Computed values

According to BEEF-vdW, In2AlSbAs2 [No. 164] has a calculated band gap Eg of 0.00 eV. At the WC level, VGe2 [I4/mmm] shows a volume per atom of 14.4 Å3/atom. According to DFT (r2SCAN), CsTl2TaSe4 [No. 121] has a c13 of 6.24 GPa, a c33 of 30.55 GPa, a c44 of 2.84 GPa, a Poisson's ratio (Hill) of 0.346, a longitudinal sound velocity vl (polycrystalline) of 2.085 km s⁻¹ and a transverse acoustic velocity vT in polycrystalline form of 1.012 km s⁻¹. According to evGW0@r²SCAN, ZrSn2SSe5 [P3m1] has a calculated band gap Eg of 1.40 eV.